First-principles data

crystal, symmetry, case, theory, energy relative to the Pm ordering with 67% unlike pairs [meV atom⁻¹]
Ag8Al3Ga3, Pm, "Pm ordering, 58% unlike pairs", PET-OMat-S (machine-learned potential), -0.723